Calculated properties

formula, case, functional, remark, result
the aqueous cleavage of the Si-N bond of Si(NH2)(OH)2-NH2 (a cluster model of silicon nitride) by HO2⁻ (keeping its O-O bond), "3 further explicit waters, etchant at 1 mol/L, associative path", ωB97M-V/SMD//B3LYP-D4, this method missed its lab check, "relative Gibbs energy of the pre-reactive complex (25 °C, separated reactants as zero) 12.8 kJ/mol; free energy of the Si–O bond-forming transition state TS1 relative to the isolated reactants at 25 °C 31.2 kJ/mol; G_rel of the 1st intermediate (adduct, T = 25 °C, referenced to separated reactants) 15.7 kJ/mol; Gibbs free energy of TS2 (2 H transfers) relative to the separated reactants at 25 °C 32.9 kJ/mol; ΔG of the second intermediate vs. separated reactants (adduct, 25 °C) -1.4 kJ/mol; Gibbs energy ΔG of the Si–N bond-breaking transition state TS3 at 25 °C referenced to infinitely separated reactants 8.7 kJ/mol"
aqueous-phase Si-H cleavage reaction between HF and the Si(SiH3)3-H cluster representing silicon, "explicit solvation by 4 further H2O, 1 mol dm⁻³ etchant, by an associative mechanism", ωB97M-V/C-PCM//B3LYP-D4, this method missed its lab check, "relative Gibbs energy of the pre-reactive complex (25 °C, separated reactants as zero) 35.6 kJ/mol; relative Gibbs energy of the intermediate adduct (25 °C, separated reactants taken as zero) 99.2 kJ/mol; relative Gibbs energy of TS2 (Si-H cleavage and H transfer, 25 °C, separated reactants = 0) 103.3 kJ/mol; ΔG_PC relative to isolated reactants (T = 25 °C) -19.3 kJ/mol"
H3O⁺-mediated Hf–O bond hydrolysis in HfF3–OHf(OH)3 (HfO2 cluster model) in aqueous solution, "hydrolytic pathway, 1 M etchant, 3 added explicit waters", r2SCAN-D4/SMD//B3LYP-D4, "this method missed its lab check; includes the metal's uptake of water; the metal may hold too few waters; forms with a further bridge, which can be much lower, were left out", "relative Gibbs energy of the pre-reactive complex (25 °C, separated reactants as zero) -140.9 kJ/mol; activation free energy ΔG‡ for breaking the Hf-O bond at 25 °C (referenced to infinitely separated reactants) -74.6 kJ/mol; ΔG_PC relative to isolated reactants (T = 25 °C) -103.5 kJ/mol"
the aqueous cleavage of the Sn-O bond of Sn(OH)-OSnOH (a cluster model of SnO) by HCl, "3 further explicit waters, etchant at 1 mol/L, its parts already together, a path on which the metal first binds the new group", r2SCAN-D4/SMD//B3LYP-D4, "this method missed its lab check; includes the metal's uptake of water; the metal may hold too few waters; forms with a further bridge, which can be much lower, were left out", "relative Gibbs energy of the pre-reactive complex (25 °C, separated reactants as zero) -122.7 kJ/mol; first-step Gibbs energy barrier relative to the infinitely separated reactants (Sn–Cl bond making, Sn–O bond breaking and H transfer, 25 °C) -120.5 kJ/mol; Gibbs free energy of the intermediate (bond intact, new non-water ligand on the metal) relative to the separated reactants at 25 °C -127.1 kJ/mol; ΔG_PC relative to isolated reactants (T = 25 °C) -116.7 kJ/mol"